We ran r2SCAN + spin-orbit coupling on příbramite (CuSbSe2) (Pnma) (remark: The undoped crystal's own electrons and holes change the coefficient by 10 μV/K or more up to 10¹⁸ per cm³ at 600 K and up to 10²⁰ at 900 K, and the second set's often at heavier doping and lower temperature too. Those values, of which some even have their sign reversed, hang on the gap, and on giving electrons and holes the same relaxation time. r2SCAN usually makes a gap too narrow) and found that its undoped Seebeck coefficient (300 K) is -743 μV/K.
When ZrGeTe3Se (Cmc2_1, no. 36) is calculated with r2SCAN + spin-orbit coupling (remark: The undoped crystal's own electrons and holes change the coefficient by 10 μV/K or more up to 10¹⁸ per cm³ at 600 K and up to 10¹⁹ at 900 K, and the second set's often at heavier doping and lower temperature too. Those values hang on the gap, and on giving electrons and holes the same relaxation time. r2SCAN usually makes a gap too narrow. HSE06 gives these bands a gap of 0.84 eV), the undoped Seebeck coefficient (900 K) is -5 μV/K.
When La3CuSnSe7 (P6_3, no. 173) is calculated with r2SCAN + spin-orbit coupling, the undoped Seebeck coefficient (900 K) is -245 μV/K.
We ran r2SCAN + spin-orbit coupling on Ba2LaSnS5 (Cmc21) (remark: The undoped crystal's own electrons and holes change the coefficient by 10 μV/K or more up to 10²¹ per cm³ at 300 K, up to 10²¹ at 600 K and up to 10²¹ at 900 K, and the second set's often at heavier doping and lower temperature too. Those values, of which some even have their sign reversed, hang on the overlap, and on giving electrons and holes the same relaxation time. r2SCAN can close a real gap. HSE06 gives these bands no gap) and found that its undoped Seebeck coefficient (a, 900 K) is 6 μV/K.
When BiInTe (Pnma) is calculated with r2SCAN + spin-orbit coupling (remark: The undoped crystal's own electrons and holes change the coefficient by 10 μV/K or more up to 10¹⁹ per cm³ at 600 K and up to 10²⁰ at 900 K, and the second set's often at heavier doping and lower temperature too. Those values, of which some even have their sign reversed, hang on the gap, and on giving electrons and holes the same relaxation time. r2SCAN usually makes a gap too narrow. HSE06 gives these bands a gap of 0.37 eV), the undoped Seebeck coefficient (b, 900 K) is 4 μV/K.
We ran r2SCAN + spin-orbit coupling on BiSeI (Pnma, no. 62) (remark: The undoped crystal's own electrons and holes change the coefficient by 10 μV/K or more up to 10¹⁸ per cm³ at 900 K, and the second set's often at heavier doping and lower temperature too. Those values hang on the gap, and on giving electrons and holes the same relaxation time. r2SCAN usually makes a gap too narrow. HSE06 gives these bands a gap of 1.39 eV) and found that its undoped Seebeck coefficient (c, 900 K) is -39 μV/K.
When Sr3P14 (P21/c) is calculated with r2SCAN + spin-orbit coupling, the undoped Seebeck coefficient (900 K) is -588 μV/K.
When BeAs2 (P21/c) is calculated with HSE06 + spin-orbit coupling, the undoped Seebeck coefficient (best conducting, 600 K) is 20 μV/K, the undoped Seebeck coefficient (second, 600 K) is 442 μV/K and the undoped Seebeck coefficient (third, 600 K) is -458 μV/K.
When CuPtRhS4 (Imma, no. 74) is calculated with HSE06 + spin-orbit coupling, the undoped Seebeck coefficient (a, 900 K) is -507 μV/K, the undoped Seebeck coefficient (b, 900 K) is -588 μV/K and the undoped Seebeck coefficient (c, 900 K) is -561 μV/K.
When YNb3S6 (P6_3/mcm, no. 193) is calculated with HSE06 + spin-orbit coupling, the undoped Seebeck coefficient (600 K) is -55 μV/K and the undoped Seebeck coefficient (900 K) is -45 μV/K.
We ran r2SCAN + spin-orbit coupling on Nb2Se9 (P-1, no. 2) (remark: The undoped crystal's own electrons and holes change the coefficient by 10 μV/K or more up to 10¹⁸ per cm³ at 600 K and up to 10¹⁹ at 900 K, and the second set's often at heavier doping and lower temperature too. Those values, of which some even have their sign reversed, hang on the gap, and on giving electrons and holes the same relaxation time. r2SCAN usually makes a gap too narrow. HSE06 gives these bands a gap of 1.48 eV) and found that its undoped Seebeck coefficient (second, 600 K) is 6 μV/K and its undoped Seebeck coefficient (second, 900 K) is 16 μV/K.
When stage-1 RbC8 is calculated with r2SCAN + spin-orbit coupling (remark: The undoped crystal's own electrons and holes change the coefficient by 10 μV/K or more up to 10²¹ per cm³ at 300 K, up to 10²¹ at 600 K and up to 10²¹ at 900 K, and the second set's often at heavier doping and lower temperature too. Those values, of which some even have their sign reversed, hang on the overlap, and on giving electrons and holes the same relaxation time. r2SCAN can close a real gap. HSE06 gives these bands no gap), the undoped Seebeck coefficient (b, 300 K) is -7 μV/K.
We ran r2SCAN + spin-orbit coupling on Ge2As2Se5 (P-3m1, no. 164) (remark: The undoped crystal's own electrons and holes change the coefficient by 10 μV/K or more up to 10¹⁹ per cm³ at 600 K and up to 10¹⁹ at 900 K, and the second set's often at heavier doping and lower temperature too. Those values hang on the gap, and on giving electrons and holes the same relaxation time. r2SCAN usually makes a gap too narrow. HSE06 gives these bands a gap of 0.70 eV) and found that its undoped Seebeck coefficient (600 K) is 11 μV/K and its undoped Seebeck coefficient (900 K) is -2 μV/K.
When SrMgGe (Pnma, no. 62) is calculated with HSE06 + spin-orbit coupling, the undoped Seebeck coefficient (c, 300 K) is 132 μV/K.
When La6CrO12 (R-3, no. 148) is calculated with HSE06 + spin-orbit coupling (remark: The holes are so heavy that they may hop rather than move in bands, which the calculation assumes), the undoped Seebeck coefficient (900 K) is 857 μV/K.
We ran r2SCAN + spin-orbit coupling on Ta3S2 (Aem2, no. 39) (remark: The undoped crystal's own electrons and holes change the coefficient by 10 μV/K or more up to 10²⁰ per cm³ at 300 K, up to 10²⁰ at 600 K and up to 10²¹ at 900 K, and the second set's often at heavier doping and lower temperature too. Those values hang on the overlap, and on giving electrons and holes the same relaxation time. r2SCAN can close a real gap) and found that its undoped Seebeck coefficient (a, 300 K) is -25 μV/K and its undoped Seebeck coefficient (a, 600 K) is -27 μV/K.